Calculated properties

Compound  Symmetry  System  Functional  Remark  Result
hexagonal Li3P  P63/mmc  at 300 K  DFT-r2SCAN  -  third- to second-order force ratio F$_3$/F$_2$ in percent at classical thermal displacements 20; Γ$_{4ph}$ as a percentage of Γ$_{total}$ for heat-carrying phonons 10; percentage of lattice thermal conductivity from wave-like tunnelling 14
Hg2GeSiP4  I-4  holes  r2SCAN + spin-orbit coupling  The undoped crystal's own electrons and holes change the coefficient by 10 μV/K or more up to 10¹⁸ per cm³ at 900 K, and the second set's often at heavier doping and lower temperature too. Those values hang on the gap, and on giving electrons and holes the same relaxation time. r2SCAN usually makes a gap too narrow. HSE06 gives these bands a gap of 1.43 eV  S (600 K, doping 1e+18 cm⁻³) 578 μV K⁻¹; S (600 K, doping 1e+19 cm⁻³) 386 μV K⁻¹; S (600 K, doping 1e+20 cm⁻³) 221 μV K⁻¹; S (600 K, doping 1e+21 cm⁻³) 101 μV K⁻¹
monoclinic Ba$_3$MgMo$_2$O$_9$  C2  -  r2SCAN+U and HSE06  -  position of the strongest infrared absorption band 272 1/cm; integrated IR intensity (strongest peak) 1812 km/mol; ΣI_IR 17609 km/mol; highest polar LO phonon frequency 777 1/cm
half-Heusler MgCuSb  F$\bar{4}$3m  -  PBEsol + spin-orbit coupling  -  Eliashberg coupling constant λ 0.13; percentage of the electron-phonon coupling constant λ from the three lowest branches 60 %; superconducting transition temperature 0.00 K; T$_c$ (anisotropic) 0.00 K; renormalized Sommerfeld coefficient γ$_0$(1 + λ$_{ep}$) 1.1 mJ/(K² mol of formula units); spin-summed Fermi-level DOS 0.14 per eV per atom